First-principles data

Calculations on SrPbH2O2ClBr in P3m1, #156 (periodic 1/1 multilayer) with r2SCAN yield a strong-absorption onset (α = 10 μm⁻¹) of 4.505 eV, a power reflection coefficient at 589 nm of 10.62 %, an index of refraction at 589 nm of 1.967, a 589 nm extinction coefficient of 0.000, an index of refraction at 193 nm of 2.080 and a 193 nm extinction coefficient of 0.932.
With vdW-DF-cx, we obtain for the Ir-Co-Ni compound Ir4Co3Ni3 in P4/mmm, #123 (periodic 1/1 multilayer) a calculated bandgap of 0.00 eV.
Calculations on LaNb2Si2C in P4/mmm, #123 with MACE-MPA-0 (machine-learned potential) yield a V/N of 17.7 Å³/atom.
Calculations on ordered K0.5Na0.5CuSe in P-3m1, #164 with PBEsol yield a V/N of 21.6 Å³/atom.
With OFR2, we obtain for ordered AlSb0.5As0.5 in P-6m2, #187 (periodic 1/1 multilayer) a ΔE_f of -0.11 eV/atom.
Calculations on Co2PtPdCuSi in Pmm2, #25 (periodic 1/1 multilayer) with PBEsol+DMFT yield a max. long-lived d moment (PM state) of 1.027 μ_B, a maximum instantaneous local moment of a d shell of 1.626 μ_B and a m*/m_band of 2.822.
With r2SCAN, we obtain for fergusonite LuNbO4 in C2/c an electron band mass of 1.80 m0.
Calculations on BaSrNi2S6 in P-3m1 (2 + 2 superlattice) with PBEsol+DMFT yield a max. long-lived d moment (PM state) of 0.048 μ_B and a maximum instantaneous local moment of a d shell of 1.102 μ_B.